Simulation summary

| crystal | space group | case | method | remark | result |
|---|---|---|---|---|---|
| chalcopyrite MgSiP2 | I-42d | -0.75% uniaxial strain along [001] | DFT (r2SCAN) | - | E_strain 0.158 meV per atom; longitudinal stress in uniaxial tension (+) or compression (−) -0.305 GPa |
| CaPbSeO6 | P312 | - | SOGGA11 | - | calculated VBM–CBM gap 2.39 eV |
| CsNaIn2Br4 | P2/m | - | MACE-MPA-0 (machine-learned potential) | - | cell volume per atom 39.6 Å3/atom |
| Ce4Mn4SiGe3 | I4mm | at 20 GPa | DFT (r2SCAN) | - | lowest q = 0 optical phonon frequency ν_opt (minus sign if imaginary) 67.72 cm^-1 |
| IrAsTe | Pmn21 | +2% biaxial strain in the (100) plane | DFT (LDA) | - | cell volume per atom 20.8 Å3/atom |
| HfRu2Cd | P4/mmm | - | DFT (PBEsol) | - | magnetization M 0.12 μB per atom |
| RbCd4P2As | P4/mmm | - | DFT (r2SCAN) | - | cell volume per atom 26.2 Å3/atom |
| K3BiSe4 | C2/m | on the lattice of Ag3BiSe4 | DFT (PBEsol) | - | lowest q = 0 optical phonon frequency ν_opt (minus sign if imaginary) -77.31 cm^-1 |
| Y2Rh6BC | Fm-3m | - | MACE-MPA-0 (machine-learned potential) | without LO-TO splitting | highest Γ-point phonon frequency 517 cm^-1 |
| Ti3Pt4 | I4/mmm | in the Ti3Cu4 lattice | PBEsol+DMFT | - | calculated VBM–CBM gap 0.00 eV |
| MoGaSb | I4mm | - | PET-OMAD-S (machine-learned potential) | without LO-TO splitting | highest Γ-point phonon frequency 235 cm^-1 |
| HfZrO | P3m1 | - | MACE-MPA-0 (machine-learned potential) | - | isotropic shear modulus μ (Hill approximation) 71.28 GPa; VRH-averaged elastic modulus E 188.6 GPa; stiffness matrix element C11 287.2 GPa; stiffness matrix element C12 135.1 GPa; stiffness matrix element C13 127.1 GPa; stiffness matrix element C33 248.8 GPa |
| Mg2KInS4 | I-42m | in the Mg2AgInS4 lattice | HISS | - | calculated direct band gap 4.402 eV |
| HfNbVN3 | P312 | - | optB86b-vdW | - | cell volume per atom 10.7 Å3/atom |
| Fe3Ir | Pm-3n | - | hybrid DFT (HSE06) | - | N(E) within ~0.2 eV of E_F 0.471 states/eV per atom; spin polarization near E_F -54.90 %; maximum local spin moment 3.297 Bohr magnetons |
| Mo6PtAl | Pm-3 | - | PBEsol+DMFT | - | calculated VBM–CBM gap 0.00 eV |